crystal	system	method	remark	E<sub>removal</sub> (easiest site found, any ligands from the surface) [eV]
Si(110), H-capped at every top Si atom, with I in place of 2.4 H per nm²	removal of one surface atom as SiI2(g), 1.25 nm² cell	HSE06//r2SCAN+rVV10	not checked against measurements; an upper bound	5.18
4H-SiC(000-1) terminated by one H per top-layer C atom, after adsorption of 1.0 HF nm⁻²	removal of one surface atom as SiF(g), 0.98 nm² cell	rev-vdW-DF2//r2SCAN+rVV10	not checked against measurements; a rebuilt layer, which a real surface needn't reach; an upper bound; on the hexagonally stacked one of this polytype's two terraces	8.93
initially bare Ir(100), after adsorbing 10.2 Br per nm²	removal of one surface atom as IrBr3(g), 1.18 nm² cell	rev-vdW-DF2//r2SCAN+rVV10	not checked against measurements; an upper bound	3.42
(2×1)-reconstructed Ge(100) with OH/H-capped dimers (one of each per dimer, every OH on the same side of the row) after OH→Cl exchange of 0.8 per nm²	removal of one surface atom as GeCl(g), 1.28 nm² cell	RPBE//r2SCAN+rVV10	not checked against measurements; an upper bound	3.66